Simulation summary

Zn4S2SeTe (R3m) was studied in r2SCAN meta-GGA (remark: without LO-TO splitting), where its highest optical phonon frequency at Γ equals 331 cm-1. HfZr3Cu2 (P4mm) was studied in PET-OMat-S (machine-learned potential), where its volume per atom equals 19 A^3/atom. Within r²SCAN+rVV10, MgY3O (Pm-3m) (at the lattice parameters of MgSc3O) is found to have a N(E) within ~0.2 eV of EF of 0.504 states/eV per atom. Heusler Co2MnGa (Fm-3m) (+1.5% strain applied along the [111] axis) was studied in MS-PBEl, where its volume per atom equals 11 A^3/atom. InB3N4 (P-43m) (under biaxial strain of -1% in the (111) plane) was studied in DFT (PBEsol), where its E(ε) − E(0) equals 2.911 meV/atom and its mean in-plane stress (negative in compression) equals -5.549 GPa. Within HSE06 hybrid DFT, Ta2PdSb3 (P-4m2) (at the lattice parameters of Zr2PdSb3) is found to have a N(E) within ~0.2 eV of EF of 0.598 states/eV per atom. Within DFT (PBEsol), TiNbGe (I4/mmm) is found to have a lowest zone-centre optic mode frequency (negative when imaginary) of 114.5 cm-1. Within r2SCAN meta-GGA, tetragonal hafnium(IV) oxide (under biaxial strain of -3.6% in the (001) plane) is found to have a lowest zone-centre optic mode frequency (negative when imaginary) of 122.9 cm-1 and a κL along the c axis at 300 K of 5.793 W m⁻¹ K⁻¹. As measured, unstrained HfO2 (monoclinic, P21/c) has a thermal conductivity of 1.14 W/(m K). Within DFT (PBEsol), NbAsS (Immm) (-1.5% strain applied along the [001] axis) is found to have a distance from S to its farthest first-shell neighbor of 2.638 Å and a ⟨ε⊥⟩ of 0.513 %. barium nickel trioxide (BaNiO3) (Pm-3m) was studied in LAK (remark: doubtful), where its magnetization M equals 0.3 μ_B/atom. Rb2Li2ZnCdSe4 (C222) was studied in r2SCAN meta-GGA, where its electron effective mass equals 0.22 mₑ. Within DFT-LDA, TiCuAl2 (P4/mmm) (remark: without LO-TO splitting) is found to have a highest optical phonon frequency at Γ of 388 cm-1.